With r2SCAN, we obtain for interstitial F at the C core of the 30° Shockley partial in SiC [F-43m] (Burgers vector 1/6⟨112⟩, line along ⟨110⟩, glide plane (111), core structure: glide set, with its core atoms paired along the line, one defect per 12.3 Å of line) (remark: this method missed its lab check in Si) a defect–dislocation interaction energy at E_F = E_g/2 above the VBM, attraction counted as positive, charge -1 at the core and +1 in bulk of 4.35 eV, an E_b to the dislocation (q = +1, E_b > 0 attractive) of 3.63 eV and an E_b to the dislocation (q = -1, E_b > 0 attractive) of 4.05 eV.

With r2SCAN, we obtain for Co_i at the 90° Shockley partial in Si [#227] (Burgers vector 1/6⟨112⟩, line along ⟨110⟩, glide plane (111), core structure: glide set, with the single-period reconstruction, one defect per 15.4 Å of line) (remark: this method missed its lab check; the clean core has a lower form, which was corrected for) a defect–dislocation binding energy at E_F = E_V + 0.08 eV, positive for attraction of 0.49 eV and a defect–dislocation binding energy at E_F = E_V + 0.59 eV, positive for attraction of 0.96 eV.